First-principles data

formula; symmetry; system; theory; remark; result
aluminum arsenide; No. 216; compressed along the [100] axis, cell otherwise free to relax; r²SCAN; -; "ε_trans along [010] at ε_axial = −12% 4.5 %; ε_trans along [010] at ε_axial = −14% 5.3 %; ε_trans along [010] at ε_axial = −16% 6.1 %; ε_trans along [010] at ε_axial = −18% 6.9 %; ε_trans along [010] at ε_axial = −20% 7.8 %; ε_trans along [010] at ε_axial = −22% 8.6 %"
titanium mononitride; No. 225; ordered alloy with V substituting for 1 of 8 Ti atoms, neutral Ti7VN8 cell of symmetry Fm-3m, in tension along [100], other stresses relaxed; r²SCAN; -; "transverse strain ε_[010] under an applied tensile strain of 15% -2.1 %; transverse strain ε_[010] under an applied tensile strain of 17.5% -2.4 %; transverse strain ε_[010] under an applied tensile strain of 20% -2.7 %"
metallic rhodium; No. 225; compressed along the [110] axis, cell otherwise free to relax; r²SCAN; past the first instability in r2SCAN; "ε_trans along [001] at ε_axial = −12% 6.4 %; ε_trans along [001] at ε_axial = −14% 9.0 %; ε_trans along [001] at ε_axial = −16% 13.5 %; ε_trans along [001] at ε_axial = −17.3% 15.7 %; ε_trans along [001] at ε_axial = −18% 17.9 %; ε_trans along [001] at ε_axial = −18.5% 19.5 %"
yttrium(III) oxide; No. 206; bixbyite, tensile strain along [110] with the remaining stresses zero; r²SCAN; -; "transverse strain ε_[001] under an applied tensile strain of 1% -0.4 %; transverse strain ε_[001] under an applied tensile strain of 2.5% -1.0 %; transverse strain ε_[001] under an applied tensile strain of 5% -2.1 %; transverse strain ε_[001] under an applied tensile strain of 7.5% -3.2 %; transverse strain ε_[001] under an applied tensile strain of 10% -4.3 %; transverse strain ε_[001] under an applied tensile strain of 12.5% -5.4 %"
dinickel silicide; No. 62; Co2Si prototype, b < a < c setting, [100] tensile loading, other stresses relaxed to zero; r²SCAN; -; "transverse strain ε_[010] under an applied tensile strain of 1% -0.3 %; transverse strain ε_[010] under an applied tensile strain of 2.5% -0.8 %; transverse strain ε_[010] under an applied tensile strain of 3.8% -1.2 %; transverse strain ε_[010] under an applied tensile strain of 4.4% -1.4 %; transverse strain ε_[010] under an applied tensile strain of 5% -1.7 %; transverse strain ε_[010] under an applied tensile strain of 6.2% -2.1 %"
titanium disilicide; No. 63; C49-type, a < c < b, tensile loading in the [010] direction, all other stress components zero; r²SCAN; -; "lateral strain normal to both the tensile axis and [100] at 15% elongation -1.7 %; lateral strain normal to both the tensile axis and [100] at 17.5% elongation -2.0 %; lateral strain normal to both the tensile axis and [100] at 20% elongation -2.5 %; lateral strain normal to both the tensile axis and [100] at 22.5% elongation -2.9 %; lateral strain normal to both the tensile axis and [100] at 23.8% elongation -3.2 %; lateral strain normal to both the tensile axis and [100] at 25% elongation -3.6 %"
TaAl3; I4/mmm; D022 structure, under a constant hydrostatic tension of 2 GPa, in tension along [100], other stresses relaxed, stress and strain counted from the hydrostatic state; r²SCAN; -; "transverse strain ε_[010] under an applied tensile strain of 1% -0.3 %; transverse strain ε_[010] under an applied tensile strain of 2.5% -0.8 %; transverse strain ε_[010] under an applied tensile strain of 5% -1.6 %; transverse strain ε_[010] under an applied tensile strain of 7.5% -2.3 %; transverse strain ε_[010] under an applied tensile strain of 10% -3.2 %; transverse strain ε_[010] under an applied tensile strain of 12.5% -4.3 %"
indium(III) nitride; No. 186; wurtzite, uniaxial tension along [10-10], all other stress components relaxed; r²SCAN; -; "lateral strain normal to both the tensile axis and [-12-10] at 1% elongation -0.2 %; lateral strain normal to both the tensile axis and [-12-10] at 2.5% elongation -0.6 %; lateral strain normal to both the tensile axis and [-12-10] at 5% elongation -1.4 %; lateral strain normal to both the tensile axis and [-12-10] at 7.5% elongation -2.3 %; lateral strain normal to both the tensile axis and [-12-10] at 10% elongation -3.3 %; lateral strain normal to both the tensile axis and [-12-10] at 12.5% elongation -4.3 %"
Cu; Fm-3m; ordered alloy with La on 1 of 16 Cu sites, neutral Cu15La cell of symmetry Im-3m, in tension along [110], other stresses relaxed; r²SCAN; -; "transverse strain ε_[001] under an applied tensile strain of 1% -1.0 %; transverse strain ε_[001] under an applied tensile strain of 2.5% -2.6 %; transverse strain ε_[001] under an applied tensile strain of 3.8% -3.9 %; transverse strain ε_[001] under an applied tensile strain of 4.4% -4.6 %; transverse strain ε_[001] under an applied tensile strain of 5% -5.3 %; transverse strain ε_[001] under an applied tensile strain of 5.6% -6.0 %"
tungsten; No. 229; ordered alloy with Pt substituting for 1 of 16 W atoms, uncharged W15Pt ordered cell, symmetry Pm-3m, pulled along [100] under uniaxial stress; r²SCAN; -; "lateral strain normal to both the tensile axis and [010] at 15% elongation -5.0 %; lateral strain normal to both the tensile axis and [010] at 16.2% elongation -5.5 %; lateral strain normal to both the tensile axis and [010] at 17.5% elongation -6.1 %"
gallium antimonide; No. 216; tensile axis ∥ [210], all other σ_ij = 0; r²SCAN; -; "lateral strain normal to both the tensile axis and [001] at 1% elongation -0.1 %; lateral strain normal to both the tensile axis and [001] at 2.5% elongation -0.3 %; lateral strain normal to both the tensile axis and [001] at 5% elongation -0.6 %; lateral strain normal to both the tensile axis and [001] at 7.5% elongation -0.7 %; lateral strain normal to both the tensile axis and [001] at 10% elongation -0.8 %; lateral strain normal to both the tensile axis and [001] at 12.5% elongation -0.8 %"
niobium mononitride; No. 225; tensile axis [111], superimposed isotropic tension held at 2 GPa, remaining stresses relaxed, with the hydrostatically expanded crystal as the stress and strain reference; r²SCAN; in r2SCAN the structure is unstable, or nearly so, even before it's strained; transverse strain ε_[1-10] under an applied tensile strain of 60% -9.1 %
indium(III) phosphide; No. 216; ordered alloy with Y substituting for 1 of 8 In atoms, neutral In7YP8 supercell, space group F-43m, uniaxial tension along [111], all other stress components relaxed; r²SCAN; -; "lateral strain normal to both the tensile axis and [1-10] at 1% elongation -0.3 %; lateral strain normal to both the tensile axis and [1-10] at 2.5% elongation -0.7 %; lateral strain normal to both the tensile axis and [1-10] at 5% elongation -1.3 %; lateral strain normal to both the tensile axis and [1-10] at 7.5% elongation -1.8 %; lateral strain normal to both the tensile axis and [1-10] at 10% elongation -2.2 %; lateral strain normal to both the tensile axis and [1-10] at 12.5% elongation -2.6 %"
Ru; P63/mmc; ordered alloy with Hf on 1 of 16 Ru sites, neutral Ru15Hf cell of symmetry P-6m2, in tension along [0001], other stresses relaxed; r²SCAN; run without spin, though a magnetic state lies lower at the highest stress; "lateral strain normal to both the tensile axis and [2-1-10] at 1% elongation -0.2 %; lateral strain normal to both the tensile axis and [2-1-10] at 2.5% elongation -0.6 %; lateral strain normal to both the tensile axis and [2-1-10] at 5% elongation -1.1 %; lateral strain normal to both the tensile axis and [2-1-10] at 7.5% elongation -1.5 %; lateral strain normal to both the tensile axis and [2-1-10] at 10% elongation -1.9 %; lateral strain normal to both the tensile axis and [2-1-10] at 12.5% elongation -2.4 %"
chromium disilicide; No. 180; C40-type, [10-10] tensile loading, transverse and shear stresses relaxed; r²SCAN; -; "lateral strain normal to both the tensile axis and [-12-10] at 1% elongation -0.2 %; lateral strain normal to both the tensile axis and [-12-10] at 2.5% elongation -0.5 %; lateral strain normal to both the tensile axis and [-12-10] at 5% elongation -1.0 %; lateral strain normal to both the tensile axis and [-12-10] at 7.5% elongation -1.5 %; lateral strain normal to both the tensile axis and [-12-10] at 10% elongation -2.0 %; lateral strain normal to both the tensile axis and [-12-10] at 12.5% elongation -2.5 %"
pentamolybdenum trisilicide; No. 140; W5Si3 prototype, [100] tensile loading, all other stresses zero; r²SCAN; -; "lateral strain normal to both the tensile axis and [010] at 15% elongation -3.2 %; lateral strain normal to both the tensile axis and [010] at 17.5% elongation -3.6 %; lateral strain normal to both the tensile axis and [010] at 20% elongation -4.0 %; lateral strain normal to both the tensile axis and [010] at 22.5% elongation -4.3 %"
boron arsenide; No. 216; relaxed [111] tensile loading at a fixed hydrostatic pressure of 4 GPa, with the pressurized crystal as the stress and strain reference; r²SCAN; -; "lateral strain normal to both the tensile axis and [1-10] at 1% elongation -0.1 %; lateral strain normal to both the tensile axis and [1-10] at 2.5% elongation -0.3 %; lateral strain normal to both the tensile axis and [1-10] at 5% elongation -0.4 %; lateral strain normal to both the tensile axis and [1-10] at 7.5% elongation -0.6 %; lateral strain normal to both the tensile axis and [1-10] at 10% elongation -0.7 %; lateral strain normal to both the tensile axis and [1-10] at 12.5% elongation -0.8 %"
Mo; Im-3m; ordered alloy with Sn on 1 of 16 Mo sites, neutral Mo15Sn cell of symmetry Pm-3m, in tension along [100], other stresses relaxed; r²SCAN; -; "transverse strain ε_[010] under an applied tensile strain of 1% -0.3 %; transverse strain ε_[010] under an applied tensile strain of 2.5% -0.7 %; transverse strain ε_[010] under an applied tensile strain of 5% -1.4 %; transverse strain ε_[010] under an applied tensile strain of 7.5% -2.1 %; transverse strain ε_[010] under an applied tensile strain of 10% -2.8 %; transverse strain ε_[010] under an applied tensile strain of 12.5% -3.7 %"
BeTe; F-43m; in tension along [110], other stresses relaxed; r²SCAN; -; "lateral strain normal to both the tensile axis and [001] at 30% elongation -0.3 %; lateral strain normal to both the tensile axis and [001] at 32.5% elongation -0.3 %"
titanium trialuminide; No. 139; D0₂₂, [110] uniaxial-stress tension (transverse and shear stresses zero); r²SCAN; run without spin, though a magnetic state lies lower at the highest stress; "lateral strain normal to both the tensile axis and [001] at 1% elongation 0.0 %; lateral strain normal to both the tensile axis and [001] at 2.5% elongation 0.0 %; lateral strain normal to both the tensile axis and [001] at 5% elongation 0.0 %; lateral strain normal to both the tensile axis and [001] at 7.5% elongation -0.1 %; lateral strain normal to both the tensile axis and [001] at 10% elongation -0.1 %; lateral strain normal to both the tensile axis and [001] at 12.5% elongation -0.1 %"
cadmium telluride; No. 216; tensile axis ∥ [211], all other σ_ij = 0; r²SCAN; -; "lateral strain normal to both the tensile axis and [01-1] at 1% elongation -0.2 %; lateral strain normal to both the tensile axis and [01-1] at 2.5% elongation -0.6 %; lateral strain normal to both the tensile axis and [01-1] at 5% elongation -1.3 %; lateral strain normal to both the tensile axis and [01-1] at 7.5% elongation -2.0 %; lateral strain normal to both the tensile axis and [01-1] at 10% elongation -2.8 %; lateral strain normal to both the tensile axis and [01-1] at 12.5% elongation -3.5 %"
niobium trialuminide; No. 139; D0₂₂ structure, uniaxial compression along [001], other stresses relaxed; r²SCAN; -; "lateral strain normal to both the load axis and [100] at 12% axial compression 3.2 %; lateral strain normal to both the load axis and [100] at 14% axial compression 4.3 %; lateral strain normal to both the load axis and [100] at 16% axial compression 5.6 %"
Ti2AlC; P63/mmc; MAX-phase structure, in tension along [10-10], other stresses relaxed; r²SCAN; -; "transverse strain ε_[-12-10] under an applied tensile strain of 1% -0.2 %; transverse strain ε_[-12-10] under an applied tensile strain of 2.5% -0.4 %; transverse strain ε_[-12-10] under an applied tensile strain of 5% -0.7 %; transverse strain ε_[-12-10] under an applied tensile strain of 7.5% -1.0 %; transverse strain ε_[-12-10] under an applied tensile strain of 10% -1.4 %; transverse strain ε_[-12-10] under an applied tensile strain of 12.5% -1.6 %"
boron nitride; No. 194; hexagonal layered structure stretched along [10-10], all other stress components relaxed; r²SCAN+rVV10; -; "transverse strain ε_[-12-10] under an applied tensile strain of 1% -0.2 %; transverse strain ε_[-12-10] under an applied tensile strain of 2.5% -0.5 %; transverse strain ε_[-12-10] under an applied tensile strain of 5% -0.9 %; transverse strain ε_[-12-10] under an applied tensile strain of 7.5% -1.2 %; transverse strain ε_[-12-10] under an applied tensile strain of 10% -1.4 %; transverse strain ε_[-12-10] under an applied tensile strain of 12.5% -1.6 %"
gallium(III) arsenide; No. 216; ordered alloy with N substituting for 1 of 8 As atoms, neutral Ga8As7N supercell, space group F-43m, uniaxial tension along [111], all other stress components relaxed; r²SCAN; the structure may change to another form before the highest stress; "lateral strain normal to both the tensile axis and [1-10] at 20.3% elongation -1.4 %; lateral strain normal to both the tensile axis and [1-10] at 21.6% elongation -1.4 %"
cobalt aluminide; No. 221; tensile axis [111], superimposed isotropic tension held at 2 GPa, remaining stresses relaxed, with the hydrostatically expanded crystal as the stress and strain reference; r²SCAN; run without spin, though a magnetic state lies lower at the highest stress; "transverse strain ε_[1-10] under an applied tensile strain of 15% -2.6 %; transverse strain ε_[1-10] under an applied tensile strain of 17.5% -3.0 %; transverse strain ε_[1-10] under an applied tensile strain of 20% -3.4 %; transverse strain ε_[1-10] under an applied tensile strain of 22.5% -3.9 %; transverse strain ε_[1-10] under an applied tensile strain of 25% -4.3 %; transverse strain ε_[1-10] under an applied tensile strain of 27.5% -4.7 %"
KTaO3; Pm-3m; cubic perovskite structure, in tension along [110], other stresses relaxed; r²SCAN; "run without spin, though a magnetic state lies lower at the highest stress; past the first instability in r2SCAN"; "lateral strain normal to both the tensile axis and [001] at 15% elongation -4.3 %; lateral strain normal to both the tensile axis and [001] at 17.5% elongation -4.6 %; lateral strain normal to both the tensile axis and [001] at 20% elongation -4.8 %; lateral strain normal to both the tensile axis and [001] at 22.5% elongation -4.9 %; lateral strain normal to both the tensile axis and [001] at 25% elongation -4.9 %; lateral strain normal to both the tensile axis and [001] at 27.5% elongation -4.9 %"
gallia; No. 12; β-Ga2O3 structure, b < c < a, β = 104°, uniaxial compression along [001], all other stress components relaxed; r²SCAN; past the first instability in r2SCAN; "ε_trans along [010] at ε_axial = −12% -0.4 %; ε_trans along [010] at ε_axial = −14% -0.5 %; ε_trans along [010] at ε_axial = −16% -0.6 %; ε_trans along [010] at ε_axial = −18% -0.6 %; ε_trans along [010] at ε_axial = −20% -0.7 %; ε_trans along [010] at ε_axial = −22% -0.8 %"
CdS; F-43m; in tension along [110], other stresses relaxed; r²SCAN; -; "transverse strain ε_[001] under an applied tensile strain of 15% -15.3 %; transverse strain ε_[001] under an applied tensile strain of 17.5% -18.5 %; transverse strain ε_[001] under an applied tensile strain of 20% -21.8 %; transverse strain ε_[001] under an applied tensile strain of 22.5% -25.5 %"
vanadium mononitride; No. 225; tensile axis ∥ [100], all other σ_ij = 0; r²SCAN; "in r2SCAN the structure is unstable, or nearly so, even before it's strained; run without spin, though a magnetic state lies lower at the highest stress"; "lateral strain normal to both the tensile axis and [010] at 15% elongation -2.5 %; lateral strain normal to both the tensile axis and [010] at 17.5% elongation -2.8 %; lateral strain normal to both the tensile axis and [010] at 20% elongation -3.1 %"
nickel; No. 225; tensile axis ∥ [100], all other σ_ij = 0; GGA-PBEsol; -; "transverse strain ε_[010] under an applied tensile strain of 1% -0.4 %; transverse strain ε_[010] under an applied tensile strain of 2.5% -0.9 %; transverse strain ε_[010] under an applied tensile strain of 5% -1.6 %; transverse strain ε_[010] under an applied tensile strain of 7.5% -2.2 %; transverse strain ε_[010] under an applied tensile strain of 10% -2.8 %; transverse strain ε_[010] under an applied tensile strain of 12.5% -3.3 %"
titanium aluminide; No. 123; L1_0 structure under a constant hydrostatic tension of 2 GPa, uniaxial tension along [001] with the other stresses relaxed, stress and strain measured from the hydrostatic state; r²SCAN; -; "transverse strain ε_[100] under an applied tensile strain of 1% -0.3 %; transverse strain ε_[100] under an applied tensile strain of 2.5% -0.7 %"